Computed values

gas-phase dissociative electron attachment e⁻ + Mo(NtBu)2(OH)2 → Mo(NtBu)(OH)2 + NtBu⁻ by PBE0-D3(BJ)//ωB97X-D3(BJ) (remark: not checked against measurements; a ground state's spin is unsure) → thermodynamic threshold (T = 0 K) 4.42 eV